DFT results

According to r2SCAN+rVV10, In₂Ge₂S₃ (space group P222₁) has a computed smallest direct gap of 0.30 eV.

At the DFT-HSE06 level, K₃CaY₃Te₇ (space group P3m1) shows a computed E_g of 1.12 eV.